compound	space group	theory	remark	ΔE_f [eV per atom]
Li2MgI4	P-1	PET-MAD-S 1.6 (machine-learned potential)	-	-1.43
Sr3Sc2TiO9	P-3m1	r2SCAN	-	-3.21
NbTaCN	C2, monoclinic	MS-PBEl	doubtful: it includes the strain energy of another functional's geometry	-0.74
AlAuTi2	I4/mmm, tetragonal	MACE-MPA-0 (machine-learned potential)	-	-0.46